With r²SCAN+D4, we obtain for CdAs2Cl2 [#166] a magnetization M of 0.00 μ_B/atom.
Calculations on In3O2 [#139] with PBEsol yield a magnetization M of 0.00 μ_B/atom.
With r2SCAN, we obtain for LiCa3Y4Ir16 [#215] a magnetization M of 0.00 μ_B/atom.
Calculations on MgHfTe2Br2 [#164] with r²SCAN+D4 yield a magnetization M of 0.00 μ_B/atom.
Calculations on Li2NiO3 [#12] with r²SCAN+U yield a magnetization M of 0.00 μ_B/atom.
With r²SCANh, we obtain for CdNiMn2O6 [#146] a magnetization M of 0.00 μ_B/atom.
Calculations on PtSnO4 [#18] with r2SCAN yield a magnetization M of 0.00 μ_B/atom.
With r2SCAN, we obtain for Mn3Al4Ge2 [Immm] a magnetization M of 0.00 μ_B/atom.
With PBEsol, we obtain for half-Heusler ZrNiGe a magnetization M of 0.00 μ_B/atom.
With r²SCAN+rVV10, we obtain for HgNbHS2 [#187] a magnetization M of 0.00 μ_B/atom.
Calculations on nitrosyl tetrafluoroborate [#19] with r²SCAN+rVV10 yield a magnetization M of 0.00 μ_B/atom.
Calculations on HgSi18C18 [#156] with r2SCAN yield a magnetization M of 0.00 μ_B/atom.
With r2SCAN, we obtain for YScTe2 [#51] a magnetization M of 0.00 μ_B/atom.
With r2SCAN, we obtain for silicon disulfide [#129] a magnetization M of 0.00 μ_B/atom.
Calculations on Ba9Cd4Sb8Te [#55] with r²SCAN+rVV10 yield a magnetization M of 0.00 μ_B/atom.
With r²SCAN+rVV10, we obtain for KMg2BiSe [#63] a magnetization M of 0.00 μ_B/atom.